First-principles data

## polar o-ZrO<sub>2</sub> co-doped on the cation sublattice with Ca (6.25%) and Ta (12.5%), stress-free, Zr<sub>26</sub>Ta<sub>4</sub>Ca<sub>2</sub>O<sub>64</sub> SQS supercell, one configuration
r2SCAN+rVV10 results
mass per unit volume: 6.434 g/cm^3
effective polar vibrational mode frequency: 288 1/cm

## solid In2(C8H5F3NO)2(OtBu)4 (C8H5F3NO has SMILES [O-]C(=Cc1ccccn1)C(F)(F)F), molecular solid in P21/c, primitive cell of 4 formula units, assumed to pack like the corresponding aluminum compound
rev-vdW-DF2 results
volumetric mass density: 1.578 g/cm^3
length of the crystallographic unique axis: 20.905 Å